Task: estimate the MS0 result for Cu2SnGeO6 in Pmm2 (remark: not the ground state; doubtful: it includes the strain energy of another functional's geometry).
Answer: energy of mixing from CuGeO3 and CuSnO3 in the Pmma structure 37.03 meV/atom